First-principles data

Q: What does RPBE on r2SCAN geometries give for the recoil ejection of ZnCl from the surface of OH-terminated a-InGaZnO4, reconstructed, then dosed with HCl at 5.2 nm⁻² (kick away from the surface along its normal, on ZnCl as a whole, 1 Zn-O and 2 Zn-Cl anchoring bonds, Zn 1.47 Å below the topmost atom, 1.16 nm² cell, 0 K) (remark: not checked against measurements; a learned potential made the glass)?
A: The ΔE for removal of neutral ZnCl to infinity (all atoms frozen) is 4.83 eV.

Q: What does HSE06 on r2SCAN geometries give for the recoil ejection of SiF(OH) from the surface of α-cristobalite SiO2(101), 4.9 nm⁻² F, + 0.6 nm⁻² HF (SiF(OH) launched as a whole along the outward normal, its Si having 2 bonds to surface O and lying 1.47 Å below the outermost atom, 1.63 nm² surface cell, T = 0 K) (remark: not checked against measurements)?
A: The ΔE for removal of neutral SiF(OH) to infinity (all atoms frozen) is 10.50 eV.

Q: What does DFT-r2SCAN give for the recoil ejection of H from the surface of H-modified Mo(110) (28.6 H nm⁻² added to the bare surface) (T = 0 K, cell area A = 0.84 nm², outward recoil ⊥ surface, outermost H bound to 1 surface Mo) (remark: this method missed its lab check on differences between elements' cohesive energies)?
A: The energy to remove a neutral H atom to infinity without relaxation is 2.72 eV.

Q: What does HSE06 on r2SCAN geometries give for the recoil ejection of SiBr from the surface of Si(100)-(2×1):H surface (one H per dimer atom) after substitution of Br for H at 1.7 sites/nm² (center-of-mass impulse on SiBr along the outward normal, with its Si atom 2.08 Å below the highest atom and 3 Si-Si bonds to the substrate, cell area 1.18 nm², T = 0 K) (remark: the same calculation in r2SCAN missed its lab check on differences between elements' cohesive energies)?
A: The ΔE for removal of neutral SiBr to infinity (all atoms frozen) is 6.48 eV.

Task: estimate the PBEsol on r2SCAN geometries result for the recoil ejection of Al from the surface of O-modified Al(111) (10.9 O nm⁻² added to the bare surface) (Al pushed directly away from the surface along its normal, 9 Al-Al and 3 Al-O bonds holding it, 0.68 Å beneath the uppermost atom, 0.83 nm² cell at 0 K) (remark: the same calculation in r2SCAN missed its lab check on differences between elements' cohesive energies).
Answer: energy to remove a neutral Al atom to infinity without relaxation 7.85 eV

Task: estimate the RPBE on r2SCAN geometries result for the recoil ejection of Si from the surface of bare β-Si3N4(10-10) (Si knocked outward at 0° to the surface normal, starting 0.55 Å below the highest atom, 4 Si-N bonds to the substrate, 1.32 nm² supercell at 0 K) (remark: not checked against measurements).
Answer: energy to remove a neutral Si atom to infinity without relaxation 12.20 eV

Task: estimate the PBEsol on r2SCAN geometries result for the recoil ejection of H from the surface of hydroxylated β-Ga2O3(010), with 5.8 terminal OH and 5.8 bridging OH per nm² (kick along the outward normal to the H atom, which has 1 H-O bond to the surface and is outermost, 1.37 nm² cell at 0 K) (remark: not checked against measurements).
Answer: energy to remove a neutral H atom to infinity without relaxation 5.68 eV

Q: What does PBEsol on r2SCAN geometries give for the recoil ejection of HfF3 from the surface of rearranged form of bare monoclinic HfO2(001), then modified (O replaced by 2 F: 2.8 per nm²) (kick along the outward normal to the group HfF3 as a whole with ligands that it shared with its neighbours, which has 4 Hf-O and 3 F-Hf bonds to the surface and whose Hf lies 1.60 Å below the highest atom, 1.06 nm² cell at 0 K) (remark: not checked against measurements)?
A: The ΔE for removal of neutral HfF3 to infinity (all atoms frozen) is 15.55 eV.

Task: estimate the RPBE on r2SCAN geometries result for the recoil ejection of O from the surface of rearranged form of fluorinated wurtzite ZnO(10-10), with F (O knocked outward at 0° to the surface normal, starting 1.73 Å below the highest atom, 3 O-Zn bonds to the substrate, 1.34 nm² supercell at 0 K) (remark: not checked against measurements).
Answer: energy to remove a neutral O atom to infinity without relaxation 5.89 eV

Task: estimate the RPBE on r2SCAN geometries result for the recoil ejection of O from the surface of bare RuO2(110) surface (topmost O, bonded to 2 Ru atoms of the slab, initial velocity along the outward normal, 1.18 nm² supercell, T = 0 K) (remark: not checked against measurements).
Answer: energy to remove a neutral O atom to infinity without relaxation 5.15 eV

Q: What does HSE06 on r2SCAN geometries give for the recoil ejection of N from the surface of GaN(0001) fully capped at the top Ga atoms by OH (three in four) and H2O (one in four) (N knocked outward at 0° to the surface normal, starting 2.95 Å below the highest atom, 4 N-Ga bonds to the substrate, 1.05 nm² supercell at 0 K) (remark: not checked against measurements)?
A: The energy to remove a neutral N atom to infinity without relaxation is 9.08 eV.

Q: What does RPBE on r2SCAN geometries give for the recoil ejection of AlCl2 from the surface of rearranged form of amorphous Al2O3 with OH, then modified (OH replaced by Cl: 5.4 per nm²) (kick along the outward normal to the group AlCl2 as a whole, which has 2 Al-O bonds to the surface and whose Al lies 1.77 Å below the highest atom, 1.11 nm² cell at 0 K) (remark: not checked against measurements; a learned potential made the glass)?
A: The ΔE for removal of neutral AlCl2 to infinity (all atoms frozen) is 6.51 eV.